DFT results

Q: What does rev-vdW-DF2//r²SCAN+rVV10 give for OH-terminated α-cristobalite SiO2(101) (4.9 single Si-OH per nm²) after uptake of 2.5 HF per nm² (1.63 nm² surface cell)?
A: The ΔV_vac relative to the unmodified surface, referenced to the bulk-like potential in the slab interior is 0.51 eV.

Task: estimate the HSE06//r²SCAN+rVV10 result for a rearranged form of bare monoclinic HfO2(001), after adsorbing 8.5 HF per nm² (1.05 nm² cell) (remark: a rebuilt layer, which a real surface needn't reach).
Answer: ΔV_vac relative to the unmodified surface, referenced to the bulk-like potential in the slab interior -0.45 eV

Q: What does RPBE//r²SCAN+rVV10 give for the initially bare amorphous Al2O3 surface after substitution of 2 Cl for each of 5.4 O atoms per nm² (1.11 nm² surface cell) (remark: a rebuilt layer, which a real surface needn't reach; one patch of a glass that a learned potential made)?
A: The ΔV_vac relative to the unmodified surface, referenced to the bulk-like potential in the slab interior is 1.26 eV.

Q: What does RPBE//r²SCAN+rVV10 give for the silicon (110) surface, fully hydrogen-terminated with one H per top Si atom, after adsorbing 0.8 HF per nm² (1.25 nm² surface cell) (remark: a rebuilt layer, which a real surface needn't reach; r2SCAN+rVV10 missed its lab check on level shifts)?
A: The ΔV_vac relative to the unmodified surface, referenced to the bulk-like potential in the slab interior is 0.29 eV.

Q: What does HSE06//r²SCAN+rVV10 give for initially bare wurtzite ZnO(10-10), after replacing 4.5 O per nm² by S (1.34 nm² cell)?
A: The ΔV_vac relative to the unmodified surface, referenced to the bulk-like potential in the slab interior is 0.74 eV.

Task: estimate the HSE06//r²SCAN+rVV10 result for the (101) surface of anatase TiO2, initially clean, following adsorption of 0.9 HBr nm⁻² (1.16 nm² surface cell).
Answer: ΔV_vac relative to the unmodified surface, referenced to the bulk-like potential in the slab interior 0.38 eV

Task: estimate the r²SCAN+rVV10 result for a rearranged model of OH-containing a-InGaZnO4 with HCl adsorbed at an areal density of 1.7 nm⁻² (1.16 nm² surface cell) (remark: a rebuilt layer, which a real surface needn't reach; one patch of a glass that a learned potential made).
Answer: ΔV_vac relative to the unmodified surface, referenced to the bulk-like potential in the slab interior 0.41 eV

Task: estimate the RPBE//r²SCAN+rVV10 result for a rearranged NH2- and NH-terminated amorphous Si3N4 surface in which 2.6 NH2 groups per nm² have been replaced by fluorine (1.16 nm² surface cell) (remark: one patch of a glass that a learned potential made).
Answer: ΔV_vac relative to the unmodified surface, referenced to the bulk-like potential in the slab interior 0.78 eV

Q: What does HSE06//r²SCAN+rVV10 give for Si0.5Ge0.5(100), with OH on each dimer's Si and H on its Ge, on alternate sides of the row, after replacing 1.6 OH per nm² by F (1.23 nm² surface cell) (remark: one random arrangement of the alloy; r2SCAN+rVV10 missed its lab check on level shifts)?
A: The ΔV_vac relative to the unmodified surface, referenced to the bulk-like potential in the slab interior is 0.48 eV.